The band of the Si-H stretch of SiH bonded to three Si (3 modes per cell) at the reacting site after the step BH3(g) → BH2* + H* (at two bonded surface atoms (bare Si and bare Si)) on H/Si(110) (H-capped everywhere but the reacting site) (slab model with a cell area of 1.3 nm²) was studied in rev-vdW-DF2 (remark: not checked against measurements; the product may have lower forms), where its IR intensity per cell with the field normal to the surface equals 17 km/mol.